Calculated properties

AgAcPb2Se4 (space group I4/mmm)
functional: TASK
computed E_gap: 1.61 eV

α-cristobalite GeO2, +3% biaxial strain in the (110) plane
functional: PBE0
computed E_gap: 6.19 eV
experimental value: unstrained GeO2 (amorphous): optical gap = 5.63 eV